First-principles data

At the MACE-MPA-0 (machine-learned potential) level, Ni₂Pt₉Cu₃W₂ (Fmm2, no. 42) shows a shear modulus (Hill average) of 82.83 GPa, a Young's modulus (Hill average) of 222.8 GPa, a highest zone-centre vibration of the computed cell of 210.4 cm⁻¹, an energy of mixing from WPt6Ni and WCu6Ni in the P4/mmm structure of -53.26 meV/atom, a Poisson's ratio (Hill average) of 0.345 and a longitudinal speed of sound in a polycrystal of 4.466 km/s. At the MACE-MPA-0+D3(BJ) (machine-learned potential) level, silicon(IV) sulfide (P4₂/nmc, no. 137) shows a shear modulus (Hill average) of 18.37 GPa, a Young's modulus (Hill average) of 46.53 GPa, an elastic constant C11 of 139.5 GPa, an elastic constant C12 of 7.87 GPa, an elastic constant C13 of 9.02 GPa and an elastic constant C33 of 32.05 GPa. According to MACE-MPA-0 (machine-learned potential), SnAlZn₂Ca (F222, no. 22) has a shear modulus (Hill average) of 27.76 GPa, a Young's modulus (Hill average) of 70.07 GPa, an energy of mixing from CaZn2Al2 and CaZn2Sn2 in the I4/mmm structure of -0.761 meV/atom, a Poisson's ratio (Hill average) of 0.262, a longitudinal speed of sound in a polycrystal of 4.162 km/s and a transverse speed of sound in a polycrystal of 2.363 km/s. At the PET-OMAD-S (machine-learned potential) level, Pt₁₀Mo₅Ta (Immm, no. 71) shows a shear modulus (Hill average) of 119.1 GPa, a Young's modulus (Hill average) of 311.8 GPa, a highest zone-centre vibration of the computed cell of 218.8 cm⁻¹, an energy of mixing from Mo3Pt5 and Ta3Pt5 in the Cmmm structure of 24.00 meV/atom, a Poisson's ratio (Hill average) of 0.308 and a longitudinal speed of sound in a polycrystal of 4.889 km/s. At the Stillinger-Weber (force field) level, ordered Hg₀.₄Zn₀.₆Se (Imm2, no. 44) shows a shear modulus (Hill average) of 23.32 GPa, a Young's modulus (Hill average) of 61.88 GPa, a Poisson's ratio (Hill average) of 0.327, a longitudinal speed of sound in a polycrystal of 3.691 km/s, a transverse speed of sound in a polycrystal of 1.873 km/s and an elastic Debye temperature of 214.4 K. At the MACE-MPA-0 (machine-learned potential) level, V₂CdCaO₇ (C2, no. 5) shows a shear modulus (Hill average) of 28.41 GPa, a Young's modulus (Hill average) of 76.09 GPa, a highest zone-centre vibration of the computed cell of 897.5 cm⁻¹, an energy of mixing from Ca2V2O7 and Cd2V2O7 in the C2/m structure of -0.402 meV/atom, a Poisson's ratio (Hill average) of 0.339 and a longitudinal speed of sound in a polycrystal of 5.667 km/s. At the MEAM (force field) level, Pd4Ni (I4/mmm) shows a shear modulus (Hill average) of 55.58 GPa, a Young's modulus (Hill average) of 152.1 GPa, an elastic constant C11 of 287.6 GPa, an elastic constant C12 of 126.3 GPa, an elastic constant C13 of 168.0 GPa and an elastic constant C33 of 229.8 GPa. At the PET-OMat-S (machine-learned potential) level, Ta4TiRu7 (P3m1) shows a shear modulus (Hill average) of 50.12 GPa, a Young's modulus (Hill average) of 140.5 GPa, a highest zone-centre vibration of the computed cell of 314.4 cm⁻¹, a Poisson's ratio (Hill average) of 0.402, a longitudinal speed of sound in a polycrystal of 4.867 km/s and a transverse speed of sound in a polycrystal of 1.974 km/s. According to PET-OMat-S (machine-learned potential), Sc₆TeS₄ (C2/m, no. 12) has a shear modulus (Hill average) of 41.15 GPa, a Young's modulus (Hill average) of 105.2 GPa, a highest zone-centre vibration of the computed cell of 329.6 cm⁻¹, a Poisson's ratio (Hill average) of 0.279, a longitudinal speed of sound in a polycrystal of 5.833 km/s and a transverse speed of sound in a polycrystal of 3.231 km/s. At the SevenNet-0 (machine-learned potential) level, ZnRhCa (Pnma, no. 62) shows a shear modulus (Hill average) of 19.88 GPa, a Young's modulus (Hill average) of 54.69 GPa, a Poisson's ratio (Hill average) of 0.376, a longitudinal speed of sound in a polycrystal of 4.130 km/s, a transverse speed of sound in a polycrystal of 1.842 km/s and an elastic Debye temperature of 229.2 K. At the SevenNet-l3i5 (machine-learned potential) level, ordered CdS₀.₅Te₀.₅ (I-42d, no. 122) shows a shear modulus (Hill average) of 13.69 GPa, a Young's modulus (Hill average) of 37.15 GPa, an elastic constant C11 of 54.63 GPa, an elastic constant C12 of 38.20 GPa, an elastic constant C13 of 37.79 GPa and an elastic constant C33 of 53.69 GPa. At the PET-OMat-S (machine-learned potential) level, ordered AgFeRh₄Al₀.₅Ga₁.₅ (I4/mmm, no. 139) shows a shear modulus (Hill average) of 63.44 GPa, a Young's modulus (Hill average) of 170.3 GPa, a highest zone-centre vibration of the computed cell of 315.6 cm⁻¹, an energy of mixing from AgFeRh4Al2 and AgFeRh4Ga2 in the P4/mmm structure of -5.737 meV/atom, a Poisson's ratio (Hill average) of 0.342 and a longitudinal speed of sound in a polycrystal of 5.125 km/s. At the HSE06 level, TlLi₂I₃ (P-4m2, no. 115) shows a shear modulus (Hill average) of 5.04 GPa, a Young's modulus (Hill average) of 13.67 GPa, an elastic constant C11 of 28.37 GPa, an elastic constant C12 of 6.91 GPa, an elastic constant C13 of 11.53 GPa and an elastic constant C33 of 26.37 GPa. According to PET-OMAD-S (machine-learned potential), PtLaBN (P4/nmm, no. 129) has a shear modulus (Hill average) of 62.06 GPa, a Young's modulus (Hill average) of 164.4 GPa, an elastic constant C11 of 249.3 GPa, an elastic constant C12 of 122.5 GPa, an elastic constant C13 of 78.85 GPa and an elastic constant C33 of 349.2 GPa. According to PET-OMAD-S (machine-learned potential), AlIn₂BSb₄ (Cm, no. 8) has a shear modulus (Hill average) of 23.20 GPa, a Young's modulus (Hill average) of 60.48 GPa, a Poisson's ratio (Hill average) of 0.303, a Vickers hardness (empirical estimate) of 3.503 GPa, a longitudinal speed of sound in a polycrystal of 3.863 km/s and a transverse speed of sound in a polycrystal of 2.053 km/s. According to PET-OMat-S (machine-learned potential), SrCaPtLi (Cm) has a shear modulus (Hill average) of 12.74 GPa, a Young's modulus (Hill average) of 31.90 GPa, a highest zone-centre vibration of the computed cell of 417.0 cm⁻¹, an energy of mixing from Sr2PtLi and Ca2PtLi in the R3m structure of 3.352 meV/atom, a Poisson's ratio (Hill average) of 0.252 and a longitudinal speed of sound in a polycrystal of 2.917 km/s. At the MACE-MPA-0 (machine-learned potential) level, CoTi₄Zr (P4/mmm, no. 123) shows a shear modulus (Hill average) of 34.85 GPa, a Young's modulus (Hill average) of 95.89 GPa, an elastic constant C11 of 224.3 GPa, an elastic constant C12 of 81.15 GPa, an elastic constant C13 of 108.7 GPa and an elastic constant C33 of 136.4 GPa. According to HSE06, L12 Ir₃Hf has a shear modulus (Hill average) of 193.2 GPa, a Young's modulus (Hill average) of 479.4 GPa, a Poisson's ratio (Hill average) of 0.241, a longitudinal speed of sound in a polycrystal of 5.234 km/s, a transverse speed of sound in a polycrystal of 3.059 km/s and an elastic Debye temperature of 407.9 K. At the SevenNet-0 (machine-learned potential) level, SrY2F8 (C2) shows a shear modulus (Hill average) of 33.35 GPa, a Young's modulus (Hill average) of 88.27 GPa, a Poisson's ratio (Hill average) of 0.323, a longitudinal speed of sound in a polycrystal of 5.216 km/s, a transverse speed of sound in a polycrystal of 2.665 km/s and an elastic Debye temperature of 374.1 K. At the HSE06 level, La2S3 (R-3c) shows a shear modulus (Hill average) of 20.00 GPa, a Young's modulus (Hill average) of 54.00 GPa, an elastic constant C11 of 99.07 GPa, an elastic constant C12 of 61.28 GPa, an elastic constant C13 of 43.27 GPa and an elastic constant C33 of 67.28 GPa. At the r2SCAN level, AcLi₃P₂ (P-3m1, no. 164) shows a shear modulus (Hill average) of 42.65 GPa, a Young's modulus (Hill average) of 101.9 GPa, a Poisson's ratio (Hill average) of 0.195, a longitudinal speed of sound in a polycrystal of 5.007 km/s, a transverse speed of sound in a polycrystal of 3.083 km/s and an elastic Debye temperature of 378.8 K. According to SevenNet-l3i5 (machine-learned potential), Sc₃La₃As₂S (Cm, no. 8) (remark: doubtful: the cells may differ in a second way, such as a distortion that only some of them made, so their differences needn't come from the stated change) has a shear modulus (Hill average) of 17.92 GPa and a Young's modulus (Hill average) of 48.42 GPa. According to PET-OMat-S (machine-learned potential), CuNiSc (I4mm, no. 107) has a shear modulus (Hill average) of 36.47 GPa, a Young's modulus (Hill average) of 98.62 GPa, an elastic constant C11 of 129.5 GPa, an elastic constant C12 of 107.0 GPa, an elastic constant C13 of 90.47 GPa and an elastic constant C33 of 167.4 GPa. At the MACE-MPA-0 (machine-learned potential) level, La4AlIn3O4 (I4mm) shows a shear modulus (Hill average) of 20.00 GPa, a Young's modulus (Hill average) of 53.04 GPa, a highest zone-centre vibration of the computed cell of 479.5 cm⁻¹, an energy of mixing from LaInO and LaAlO in the P4/nmm structure of 1.101 meV/atom, a Poisson's ratio (Hill average) of 0.326 and a longitudinal speed of sound in a polycrystal of 3.634 km/s. According to PET-OMat-S (machine-learned potential), Mn2CrCo6Ge3 (C2/m) has a shear modulus (Hill average) of 86.30 GPa, a Young's modulus (Hill average) of 223.1 GPa, a highest zone-centre vibration of the computed cell of 292.1 cm⁻¹, an energy of mixing from MnCo2Ge and CrCo2Ge in the P4/mmm structure of -0.057 meV/atom, a Poisson's ratio (Hill average) of 0.292 and a longitudinal speed of sound in a polycrystal of 5.875 km/s. At the PET-OMat-S (machine-learned potential) level, In2Ga2Al2PN5 (C2) shows a shear modulus (Hill average) of 70.80 GPa, a Young's modulus (Hill average) of 180.3 GPa, a highest zone-centre vibration of the computed cell of 658.4 cm⁻¹, an energy of mixing from InGaAlN3 and InGaAlP3 in the Pmm2 structure of 105.4 meV/atom, a Poisson's ratio (Hill average) of 0.274 and a Vickers hardness (empirical estimate) of 10.69 GPa. At the PBEsol level, BaGeAs₂ (I-42d, no. 122) shows a shear modulus (Hill average) of 18.19 GPa, a Young's modulus (Hill average) of 47.86 GPa, an elastic constant C11 of 91.85 GPa, an elastic constant C12 of 48.24 GPa, an elastic constant C13 of 25.67 GPa and an elastic constant C33 of 44.84 GPa. At the SevenNet-0 (machine-learned potential) level, YSeF (P4/nmm) shows a shear modulus (Hill average) of 38.53 GPa, a Young's modulus (Hill average) of 100.7 GPa, an elastic constant C11 of 138.4 GPa, an elastic constant C12 of 64.94 GPa, an elastic constant C13 of 64.48 GPa and an elastic constant C33 of 117.0 GPa. At the MACE-MPA-0 (machine-learned potential) level, BiSr₂RbO₅ (Immm, no. 71) shows a shear modulus (Hill average) of 38.41 GPa, a Young's modulus (Hill average) of 98.60 GPa, a Poisson's ratio (Hill average) of 0.284, a longitudinal speed of sound in a polycrystal of 4.743 km/s, a transverse speed of sound in a polycrystal of 2.607 km/s and an elastic Debye temperature of 330.4 K. According to PET-OMat-S (machine-learned potential), Sc2SbTe (R3m) has a shear modulus (Hill average) of 32.22 GPa, a Young's modulus (Hill average) of 82.31 GPa, an elastic constant C11 of 95.64 GPa, an elastic constant C12 of 35.52 GPa, an elastic constant C13 of 47.48 GPa and an elastic constant C33 of 105.4 GPa. At the Stillinger-Weber (force field) level, ordered Cd₀.₇₅Zn₀.₂₅Se (I-42m, no. 121) shows a shear modulus (Hill average) of 31.26 GPa, a Young's modulus (Hill average) of 79.29 GPa, an elastic constant C11 of 90.79 GPa, an elastic constant C12 of 39.79 GPa, an elastic constant C13 of 40.33 GPa and an elastic constant C33 of 91.11 GPa. According to SevenNet-l3i5+D3(BJ) (machine-learned potential), ordered Cu₂CdSiTe₁.₅S₂.₅ (Pm, no. 6) has a shear modulus (Hill average) of 16.83 GPa, a Young's modulus (Hill average) of 46.44 GPa, a highest zone-centre vibration of the computed cell of 482.2 cm⁻¹, an energy of mixing from Cu2CdSiS4 and Cu2CdSiTe4 in the Pmn21 structure of 49.62 meV/atom, a Poisson's ratio (Hill average) of 0.380 and a longitudinal speed of sound in a polycrystal of 4.101 km/s.